r2SCAN gives a neutral Y interstitial in Y4AsSe3 (space group Pm-3m) (32-atom cell) a density of states within about 0.4 eV of the Fermi level of 0.438 states/eV per atom.
PBEsol predicts that a neutral Al monovacancy in Co₂AlGe (space group P4/mmm) (supercell of 32 atoms) has a density of states within about 0.4 eV of the Fermi level of 0.536 states/eV per atom.
AM05 predicts that a Ge atom occupying a Si lattice site in Nb₅Si₂P (space group Fmmm) (site fraction 1/8) has a density of states within about 0.4 eV of the Fermi level of 0.527 states/eV per atom.
HSE06 gives a neutral Ge monovacancy in Ca₂Pt₂Ge (space group Fdd2) (supercell of 30 atoms) a density of states within about 0.4 eV of the Fermi level of 0.288 states/eV per atom.
HISS predicts that an Au atom occupying a Pt lattice site (next to 6 Mg and 3 Sc) in MgScPt (space group P31m) (site fraction 1/18) has a density of states within about 0.4 eV of the Fermi level of 0.522 states/eV per atom.
BLYP gives Zr4NbGa3 (space group I4/mcm) a density of states within about 0.4 eV of the Fermi level of 1.004 states/eV per atom.
MS-PBEl gives a neutral Hf monovacancy in Hf₂CSn (space group R3̄m) (supercell of 28 atoms) a density of states within about 0.4 eV of the Fermi level of 0.330 states/eV per atom.
r2SCAN-L gives a Ge atom occupying a C lattice site in Nb₂AuC (space group P6₃/mmc) (site fraction 1/8) a density of states within about 0.4 eV of the Fermi level of 0.622 states/eV per atom.
HSE06 gives a neutral Ga-on-Sb antisite defect in GaGe₂Sb (space group I4̄2d) (supercell of 32 atoms) a density of states within about 0.4 eV of the Fermi level of 0.154 states/eV per atom.
PBEsol gives a neutral Y monovacancy in YScSe₂ (space group R3m) (supercell of 28 atoms) a density of states within about 0.4 eV of the Fermi level of 0.406 states/eV per atom.
HSE06 predicts that a neutral Mg monovacancy in Mg₂Hf₂Zr (space group I4/mmm) (supercell of 25 atoms) has a density of states within about 0.4 eV of the Fermi level of 0.611 states/eV per atom.
r2SCAN predicts that a neutral Ca-on-Ba antisite (site 1 of 4) in Ba9SrCa2 (space group P4/mmm) (24-atom cell) has a density of states within about 0.4 eV of the Fermi level of 1.449 states/eV per atom.
r2SCAN gives Al substituting for Sn (6-fold site) in CuMn2Sn2 (space group Pmma) (25% Al) a density of states within about 0.4 eV of the Fermi level of 0.559 states/eV per atom, a spin polarisation near the Fermi level of -37.57 %, a net spin moment of the cell of 13.03 μB and a largest spin moment on one atom of 3.635 μB.
PBEsol predicts that MgZr3N (space group Pm-3m) has a density of states within about 0.4 eV of the Fermi level of 0.558 states/eV per atom.
HISS predicts that Nb₄O₅ (space group P4₂/nmc) has a density of states within about 0.4 eV of the Fermi level of 0.147 states/eV per atom.
MS0 gives Ti₂Cr₂AlC₃ (space group P6₃/mmc) a density of states within about 0.4 eV of the Fermi level of 0.388 states/eV per atom, a spin polarisation near the Fermi level of 32.54 % and a largest spin moment on one atom of 1.961 μB.
SOGGA predicts that a neutral Se monovacancy in Zr₅Pb₃Se (space group P6₃/mcm) (supercell of 36 atoms) has a density of states within about 0.4 eV of the Fermi level of 0.553 states/eV per atom.
LDA gives a Hf atom occupying a Pu lattice site in PuGa₆ (space group P4/nbm) (site fraction 1/4) (remark: not the ground state) a density of states within about 0.4 eV of the Fermi level of 0.926 states/eV per atom, a spin polarisation near the Fermi level of 71.86 %, a net spin moment of the cell of 16.22 μB and a largest spin moment on one atom of 4.949 μB.
PBEsol predicts that IrAg₂Zn₈ (space group Immm) has a density of states within about 0.4 eV of the Fermi level of 0.256 states/eV per atom, a shear modulus (Hill average) of 33.14 GPa, a Young's modulus (Hill average) of 90.86 GPa, a Poisson's ratio (Hill average) of 0.371, a longitudinal speed of sound in a polycrystal of 4.098 km/s and a transverse speed of sound in a polycrystal of 1.856 km/s.
LDA predicts that an Au atom occupying a Ru lattice site in Ta₂Ru (space group P3̄m1) (site fraction 1/12) has a density of states within about 0.4 eV of the Fermi level of 0.608 states/eV per atom.
r2SCAN gives a neutral Pt monovacancy (site 1 of 5) in CoPt₅ (space group Amm2) (supercell of 36 atoms) a density of states within about 0.4 eV of the Fermi level of 1.010 states/eV per atom, a spin polarisation near the Fermi level of -19.20 %, a net spin moment of the cell of 21.7 μB and a largest spin moment on one atom of 2.361 μB.
HSE06 predicts that a Li atom occupying a Co lattice site in TiCoSi (space group P6̄2m) (site fraction 1/9) has a density of states within about 0.4 eV of the Fermi level of 0.321 states/eV per atom.
LDA gives a neutral S-on-Mo antisite (site 2 of 3) in TiMo3S5Se3 (space group Cm) (24-atom cell) a density of states within about 0.4 eV of the Fermi level of 0.420 states/eV per atom.
HSE03 predicts that a neutral S monovacancy (site 2 of 3) in Y₆BS₅ (space group C2/m) (supercell of 36 atoms) has a density of states within about 0.4 eV of the Fermi level of 0.306 states/eV per atom.
rev-vdW-DF2 gives Mg₃Zn₈Al (space group Cm) a density of states within about 0.4 eV of the Fermi level of 0.289 states/eV per atom.
r2SCAN gives Cr6CoRu (space group Pm-3) a density of states within about 0.4 eV of the Fermi level of 1.273 states/eV per atom.
r2SCAN+D3(BJ)+SOC predicts that Sc₂AsSb (space group P6₃/mmc) (remark: doubtful) has a density of states within about 0.4 eV of the Fermi level of 0.202 states/eV per atom.
r2SCAN gives a neutral Ge vacancy (next to 5 Ge, 4 Nb and 1 Ti) in TiNb2Ge6 (space group C222) (36-atom cell) a density of states within about 0.4 eV of the Fermi level of 0.372 states/eV per atom.
HSE06 predicts that a Pd atom occupying a Ni lattice site (next to 8 Cu and 2 Ni) in YNi₃Cu₉ (space group P1̄) (site fraction 1/6) has a density of states within about 0.4 eV of the Fermi level of 0.320 states/eV per atom.
r2SCAN gives Ti4MnSe8 (space group F-43m) a density of states within about 0.4 eV of the Fermi level of 0.495 states/eV per atom, a spin polarisation near the Fermi level of 78.06 % and a largest spin moment on one atom of 4.298 μB.
HSEsol gives a Bi atom occupying a W lattice site (site 3 of 3) in TaW₃S₄Se₄ (space group Pm) (site fraction 1/6) a density of states within about 0.4 eV of the Fermi level of 0.301 states/eV per atom.
PBEsol predicts that Mg14AlSn (space group P312) has a density of states within about 0.4 eV of the Fermi level of 0.448 states/eV per atom.